Calculated properties

We ran PBEsol on sodium silver zirconium selenide (NaAg$_3$ZrSe$_4$) [P-43m] ((111) biaxial strain, ε = -1%) and found that its static k value is 7.5.
When Be4 Mg1 S2 Se3 [R3m] is calculated with r2SCAN, the static k value is 7.6.
We ran r2SCAN on ordered Cs$_{0.4}$Li$_{0.6}$I [C2/m] (pressurized to 4 GPa) and found that its static k value is 6.7.
We ran LDA on ordered ZnS$_{0.8}$Te$_{0.2}$ [I-4m2] (remark: doubtful) and found that its static k value is 9.7.
We ran r2SCAN on scandium tantalum oxide (ScTaO$_4$) [C2/c] (cell parameters taken from YTaO$_4$) and found that its static k value is 55.5.
When LaSc5O9 [Cm] (-2.4% uniaxial strain along [010], other dimensions held) is calculated with r2SCAN, the static k value is 20.7.
When Ag1 As1 Mg1 O4 [Cmcm] is calculated with r2SCAN+D3(BJ), the static k value is 11.2.
We ran r2SCAN on MgZn5S4Se2 [P3m1] (+1% biaxial strain in the (0001) plane) and found that its static k value is 8.7.
We ran PBEsol on Cu2CdCl4 [P-42m] (remark: doubtful) and found that its static k value is 7.8.
We ran r2SCAN on 2H-SiC [P63mc] (+3% shear strain between [1-100] and [11-20]) and found that its static k value is 10.0. Experimentally, unstrained SiC (4H, P63mc) has a static permittivity of 10 (300 K).
When cesium lanthanum oxide (CsLaO$_2$) [R3m] is calculated with PBEsol, the static k value is 20.3.
We ran r2SCAN+D3(BJ) on La1 O4 Sb1 [I4$_1$/a] and found that its static k value is 18.6.